Simulation summary

Task: estimate the HSE12s result for the (0 0 1) CaCuO₂ surface (Cmcm, No. 63) (3.8 Å film).
Answer: computed band-gap energy 1.19 eV
When bulk CaCuO2 (P4/mmm) is measured, the band gap is 1.5 eV.

Q: What does r²SCAN give for HfFe₆Sn₆ (P6/mmm, No. 191) (remark: not the ground state)?
A: The computed band-gap energy is 0.00 eV.

Task: estimate the HSE result for the (112̄0) PdNi₃ surface (R3̄m, No. 166) (6.4 Å film).
Answer: computed band-gap energy 0.00 eV

Task: estimate the GAM result for Fe₂Ni₃Cu (P4/mmm, No. 123).
Answer: computed band-gap energy 0.00 eV

Task: estimate the HSE result for a slab model of the (110) surface of Mg₂AuAg (about 9 Å thick).
Answer: computed band-gap energy 0.00 eV

Q: What does r²SCAN give for MoPAs (C2/m, No. 12)?
A: The computed band-gap energy is 0.00 eV.

Q: What does M08-HX give for In₆AlGaSb₈ (Amm2, No. 38)?
A: The computed band-gap energy is 2.91 eV.

Q: What does GGA-PBEsol give for a slab model of the (001) surface of IrRh₂ (about 11 Å thick)?
A: The computed band-gap energy is 0.00 eV.

Q: What does HISS give for the (010) surface of Na3Sr2CaSb2Bi (Amm2) (7.0 Å film)?
A: The computed band-gap energy is 0.76 eV.

Q: What does HSE give for the (010) surface of Rh2Pd13 (P-1) (11.6 Å film)?
A: The computed band-gap energy is 0.00 eV.

Q: What does DD-RSH-CAM give for MgAl₂S₂Se₂ (P1, No. 1)?
A: The computed band-gap energy is 4.68 eV.

Task: estimate the GGA-PBEsol result for the (112̄0) PdNiF₂ surface (R3̄m, No. 166) (4.3 Å film).
Answer: computed band-gap energy 0.00 eV